clean Co(0001) surface, band of the symmetric Co-O stretch of O bonded to three Co and Mo (mixed with the Mo-O stretch of O bonded to three Co and Mo; one mode per cell) at the reacting site after the step MoOCl4 → MoOCl3* + Cl*, 0.8 nm² cell | r2SCAN+rVV10 (remark: such values missed their lab check in r2SCAN+rVV10; the product may have lower forms) | harmonic wavenumber: 413 cm-1
monoclinic ZrO2 (P21/c), C on O's site next to Ge on Zr's site, charge +4, at a 3-fold site of O, C1 symmetry, local vibrational mode: the highest of 3, mainly a stretch of O-C | HSE06 at r2SCAN's lattice (remark: its lab check passed, but had no case like this) | harmonic wavenumber: 1576 cm-1
H-terminated Si(100)-(2×1) (one H per dimer atom), band of the bend of SiH bonded to three Si (12 modes per cell) at the reacting site before the step Si-H* + Ru(EtCp)(dmpd) → Si-Ru(EtCp)* + Hdmpd (dmpd = 2,4-dimethylpentadienyl), 1.2 nm² cell | rev-vdW-DF2 | harmonic wavenumber (intensity-weighted mean): 596 cm-1
OH-terminated α-cristobalite SiO₂(101) with 4.9 single Si-OH groups per nm², band of the Si-O stretch of O bonded to Ru and Si (one mode per cell) at the reacting site after the step O-H* + RuCpEt(CO)2 → O-Ru(C5H5)(CO)2* + C2H6, 1.6 nm² cell | DFT (PBEsol) (remark: such values missed their lab check in r2SCAN+rVV10; the product may have lower forms) | harmonic wavenumber: 969 cm-1
amorphous InGaZnO₄ surface with 6.9 OH groups per nm², band of the O-H stretch of OH bonded to Ga and In (one mode per cell) at the reacting site before the step O-H* + WF6 → O-WF5* + HF, 1.2 nm² cell | r2SCAN+rVV10 (remark: such values missed their lab check in r2SCAN+rVV10; one small patch, and a learned potential made the glass) | harmonic wavenumber: 3772 cm-1 | anharmonic wavenumber (Morse estimate): 3586 cm-1 | harmonic wavenumber with D in place of H: 2746 cm-1
bixbyite In₂O₃, N_O–Vac_In complex, charge +2, C1 symmetry, further mode above the host's phonon bands: the highest of 4 calculated, largest on an O with 4 In as neighbours | DFT (r2SCAN) (remark: the defect has a further local mode, which wasn't calculated) | harmonic wavenumber: 897 cm-1
clean Ru(0001) surface, band of the C-C stretch of CH bonded to two C and Ru (mixed with the bend of CH bonded to two C and two Ru; the 4th highest in wavenumber of 4 such; one mode per cell) at the reacting site after the step RuCp2 → C10H9Ru* + H* (RuCp2 dissociates at a C-H bond of a ring), 1.0 nm² cell | rev-vdW-DF2 (remark: such values missed their lab check in r2SCAN+rVV10; the product may have lower forms) | harmonic wavenumber: 1048 cm-1
wurtzite GaN, B_Ga–Beᵢ complex, charge 0, C1 but nearly Cs symmetry, local vibrational mode: the 7th highest of 13, mostly of atoms other than the defect's B and Be, in a phonon gap | DFT (r2SCAN) (remark: its lab check passed, but had no case like this) | harmonic wavenumber: 506 cm-1
β-phase Si₃N₄ (0001) surface with areal densities of 6.0 NH₂/nm² and 6.0 NH/nm², loss peak (mostly the bend of NH bonded to two Si) in the infrared difference spectrum (after less before, reacting groups only, field normal to the surface, 20 cm-1 line width) of the step Ru(dmbd)(CO)3 → Ru(dmbd)(CO)2* + CO (dmbd = 2,3-dimethylbutadiene), 1.5 nm² cell | r2SCAN+rVV10 (remark: such values missed their lab check in r2SCAN+rVV10; the product may have lower forms) | harmonic wavenumber: 1226 cm-1
4H-SiC, As_Si–Cᵢ complex, 4H polytype, charge 0, Cs symmetry, local vibrational mode: the 2nd highest of 2, mostly of atoms other than the defect's C, in a phonon gap | HSE06 at r2SCAN's lattice (remark: its lab check passed, but had no case like this) | harmonic wavenumber: 725 cm-1
alpha-quartz GeO2 (P3121), Al on Ge's site next to Si on Ge's site, charge -1, C1 symmetry, local vibrational mode: the 2nd highest of 11, mostly of atoms other than the defect's Si and Al | PBEsol at r2SCAN's lattice (remark: its lab check passed, but had no case like this; may lie within the host's longitudinal optical band) | harmonic wavenumber: 977 cm-1
hexagonal La₂O₃ (P3̄m1, no. 164), Al_La–Al_La complex, charge 0, Ci but nearly C2h symmetry, local vibrational mode: the 3rd highest of 7 | PBEsol at r2SCAN's lattice (remark: its lab check passed, but had no case like this) | harmonic wavenumber: 683 cm-1
molybdenite (MoS₂) (P6₃/mmc, no. 194), Se_S–Hᵢ complex, 2H polytype, at the measured lattice, charge 0, C1 symmetry, local vibrational mode: the highest of 3, mainly a stretch of S-H | DFT (r2SCAN) | harmonic wavenumber: 2079 cm-1 | harmonic wavenumber (D in place of the defect's H): 1489 cm-1 | harmonic wavenumber (³⁴S in place of ³²S at an S 1.40 Å from the defect's H): 2078 cm-1
clean Mo(110) surface, band of the up-and-down vibration of H bonded to three Mo (mixed with the in-plane vibration of H bonded to three Mo; the lower in wavenumber of 2 such; one mode per cell) at the reacting site after the step SiH3* → SiH2* + H* (earlier: SiH4 dissociates at its bond to H), 1.1 nm² cell | rev-vdW-DF2 (remark: such values missed their lab check in r2SCAN+rVV10; the product may have lower forms) | harmonic wavenumber: 1112 cm-1
clean Ir(111) surface, band of the bend of IrH bonded to 9 Ir and Si (mixed with the Si-Cl stretch of Cl bonded to Ir and Si; the lower in wavenumber of 2 such; one mode per cell) at the reacting site before the step SiH2Cl* → SiH2* + Cl* (earlier: SiH2Cl2 dissociates at its bond to Cl), 1.0 nm² cell | r2SCAN+rVV10 (remark: such values missed their lab check in r2SCAN+rVV10; one H had left the Si atom beforehand, which the equation doesn't show) | harmonic wavenumber: 368 cm-1 | harmonic wavenumber with D in place of H: 267 cm-1
HfO₂ (Pca2₁, no. 29), Si_Hf–Y_Hf complex, charge -1, C1 symmetry, local vibrational mode: the 2nd highest of 3 | DFT (r2SCAN) (remark: its lab check passed, but had no case like this; may lie within the host's longitudinal optical band) | harmonic wavenumber: 819 cm-1 | harmonic wavenumber (³⁰Si in place of ²⁸Si at the defect's Si): 814 cm-1
MgO (Fm-3m), B on Mg's site next to N on O's site, charge -2, C4v symmetry, local vibrational mode: the only one, mainly a stretch of B-N | DFT (r2SCAN) (remark: its lab check passed, but had no case like this) | harmonic wavenumber: 1430 cm-1 | harmonic wavenumber (¹⁵N in place of ¹⁴N at the defect's N): 1405 cm-1 | harmonic wavenumber (¹⁰B in place of ¹¹B at the defect's B): 1463 cm-1
cuprite Cu₂O, point defect Hᵢ, charge 0, D2d symmetry, local vibrational mode: the 2nd highest of 2 found about its light atoms, 2-fold degenerate | PBEsol at r2SCAN's lattice (remark: its lab check passed, but had no case like this; may lie within the host's longitudinal optical band) | harmonic wavenumber: 703 cm-1
otherwise clean Si0.25Ge0.75(001)-2×1, band of the Si-H stretch of SiH bonded to three Ge (one mode per cell) at the reacting site before the step H* + H* → H2(g) (at neighbouring atoms of two dimers in one row (Si-H and Si-H)), 2.5 nm² cell | rev-vdW-DF2 | harmonic wavenumber: 2050 cm-1
zinc-blende InP, C_P–O_P complex, charge 0, Cs symmetry, local vibrational mode: the highest of 6, mainly a stretch of In-C | DFT (r2SCAN) (remark: the structure may be metastable in r2SCAN) | harmonic wavenumber: 567 cm-1 | harmonic wavenumber (64-site cell, one k-point): 574 cm-1 | harmonic wavenumber (¹³C in place of ¹²C at the defect's C): 545 cm-1
alpha-Al₂O₃, Mg_Al–N_O complex, charge +3, C1 symmetry, local vibrational mode: the highest of 2 | DFT (r2SCAN) (remark: its lab check passed, but had no case like this) | harmonic wavenumber: 1122 cm-1 | harmonic wavenumber (¹⁵N in place of ¹⁴N at the defect's N): 1098 cm-1
B4 ZnO, Cu_Zn–Si_Zn complex, charge +1, C1 symmetry, local vibrational mode: the highest of 6, mainly a stretch of O-Si | PBEsol at r2SCAN's lattice (remark: its lab check passed, but had no case like this) | harmonic wavenumber: 878 cm-1
clean Rh(111) surface, band of the N-H stretch of NH bonded to N and two Rh (one mode per cell) at the reacting site after the step N2H4 → NHNH2* + H* (N2H4 dissociates at a bond to H), 1.0 nm² cell | r2SCAN+rVV10 (remark: such values missed their lab check in r2SCAN+rVV10; the product may have lower forms) | harmonic wavenumber: 3406 cm-1 | anharmonic wavenumber (Morse estimate): 3232 cm-1 | harmonic wavenumber with D in place of H: 2493 cm-1
bare Al(111), band of the rock of CH3 bonded to Al (2 modes per cell) at the reacting site after the step SiMe3* → SiMe2* + Me* (earlier: SiMe3(NMe2) dissociates at its bond to NMe2), 1.1 nm² cell | rev-vdW-DF2 (remark: such values missed their lab check in r2SCAN+rVV10; the product may have lower forms) | harmonic wavenumber (intensity-weighted mean): 640 cm-1
zinc-blende GaP, point defect P_Ga, charge 0, C3v symmetry, local vibrational mode: the 3rd highest of 3, mostly of atoms other than the defect's P, in a phonon gap | RPBE at r2SCAN's lattice (remark: its lab check passed, but had no case like this) | harmonic wavenumber (64-site cell, one k-point): 298 cm-1